formula	case	theory	remark	result
O vacancy with 2 N in place of 2 O beside it near the interface of orthorhombic Hf0.5Zr0.5O2(100) on amorphous SiO2	located 0.3 Å inside the orthorhombic Hf$_{0.5}$Zr$_{0.5}$O$_{2}$ layer from interface 1	TASK	one site in one model; a metastable level in HSE06; the defect moves or rebonds away from this site; a nearby site is lower; a lower state of another sort isn't counted; includes a wider rearrangement of the stack; the same calculation in HSE06 missed its lab check	ε(+5/+4) − E$_{VBM}$ (orthorhombic Hf$_{0.5}$Zr$_{0.5}$O$_{2}$) 1.69 eV
H interstitial (H_i) near the interface, o-Hf$_{0.5}$Zr$_{0.5}$O$_{2}$(100) on a-Al$_{2}$O$_{3}$	3.5 Å deep in the amorphous Al$_{2}$O$_{3}$ measured from interface #1, number of bonds: 1 to O for charge +1 e, 2 to Al for charge -1 e	HISS	one site in one model; a metastable level in HSE06; the same calculation in HSE06 missed its lab check	ε(0/-1) − E$_{VBM}$ (orthorhombic Hf$_{0.5}$Zr$_{0.5}$O$_{2}$) 3.11 eV